Computed values

formula & system & functional & remark & partial charge of the attacked zirconium from Bader analysis [e] & Bader charge q(O) of the leaving atom [e] & net Bader charge on the reacting molecule's Br [e] & Bader charge of the transferred hydrogen [e] \\
\hline
amorphous ZrO2 & reaction Zr-O + HBr → Zr-Br + H-O of one molecule with one Zr-O bond, at one 1.96 Å bond picked for a low transition state, with the attacked Zr bonded to 6 O, and the leaving O to 2 Zr at an angle of 146° to the bond, in the product & r2SCAN+rVV10 & a learned potential made the glass; other bonds change too & 2.60 & -1.36 & -0.62 & 0.64 \\